DFT results

We ran r2SCAN+rVV10 on Pt-site Ni (site 2 of 4) in CaY3Pt8 in P3m1 (1 out of 24) and found that its energy of substitution is 0.79 eV.

When a neutral Ca vacancy (next to 2 Au and 14 Zn) in Ca3Au2Zn9 in C2/m (28-atom cell, from the pure elements) is calculated with MS-B86bl (remark: doubtful: it includes the strain energy of another functional's geometry), the E_form is 2.46 eV.

We ran GW (G0W0@PBE) on KHI2 in I4/mcm and found that its calculated band gap Eg is 5.54 eV.

We ran DFT-PBEsol on InGa5BAs7 in R3m and found that its a is 3.960 Å and its c-axis lattice parameter is 68.36 Å.

When Cu4Hg2Si2Te5S3 in P1 is calculated with DFT-PBEsol, the ΔE_mix vs. Pmn21 Cu2HgSiS4 and Pmn21 Cu2HgSiTe4 is 32.89 meV atom⁻¹.

We ran DFT (LDA) on SrCaRuH6 in F-43m and found that its isotropic shear modulus μ (Hill approximation) is 38.51 GPa, its E_Hill is 95.47 GPa, its max. Γ phonon freq. (computed cell) is 1810 1/cm, its ΔE_mix vs. Fm-3m Sr2RuH6 and Fm-3m Ca2RuH6 is 12.02 meV atom⁻¹, its polycrystalline Poisson's ratio ν (Hill average) is 0.240 and its longitudinal sound speed in the polycrystalline material is 5.248 km s⁻¹.

When Zr-site Mg in monoclinic zirconia in P21/c (1 out of 8) is calculated with DFT-PBEsol, the energy of substitution is 7.61 eV.

We ran PBEsol+DMFT on V3SiC in Cmcm and found that its largest lasting magnetic moment of any d shell in the paramagnetic regime is 0.142 μB and its largest instantaneous d-shell magnetic moment is 1.818 μB.

We ran DFT-PBEsol on a (11-20) slab of Hf3NbAl2C2 in P3m1 (t_film = 4.8 Å) and found that its density of states within about 0.2 eV of the Fermi energy is 0.708 states/eV per atom.

We ran DFT (LDA) on the (100) surface of TaIrNiZn in I-4m2 (7.8 Å film) and found that its density of states within about 0.2 eV of the Fermi energy is 0.733 states/eV per atom.

We ran PET-OMat-S (machine-learned potential) on BaCaLa in P4/nmm and found that its bulk modulus K is 15 GPa.

When In substituting for Sn in SnWO5 in C2 (1 in 4) is calculated with hybrid DFT (HSE06) (remark: doubtful: it includes the strain energy of another functional's geometry), the energy of substitution is 1.91 eV.

When HfTiSi2 in C2 is calculated with hybrid DFT (HSE06), the density of states within about 0.4 eV of the Fermi energy is 0.286 states/eV per atom, the isotropic shear modulus μ (Hill approximation) is 100.1 GPa, the E_Hill is 248.3 GPa, the polycrystalline Poisson's ratio ν (Hill average) is 0.240, the longitudinal sound speed in the polycrystalline material is 6.290 km s⁻¹ and the isotropic aggregate VS is 3.677 km s⁻¹.

We ran HSE12s on a neutral La vacancy defect in LaRhAl5 in P4/mmm (28-site supercell) and found that its density of states within about 0.4 eV of the Fermi energy is 0.301 states/eV per atom.

When a neutral Si vacancy defect (6-fold site) in LaRhSi2 in P21/m (32-atom host supercell, chemical potentials taken from the elemental phases) is calculated with DFT-PBEsol, the E_form is 1.77 eV.

When La-site Sc in LaCu3S3 in R-3 (1 out of 4) is calculated with r2SCAN0, the calculated maximum bandgap in the neighbourhood of the Fermi energy is 3.011 eV and the calculated highest occupied to lowest unoccupied eigenvalue gap is 3.011 eV.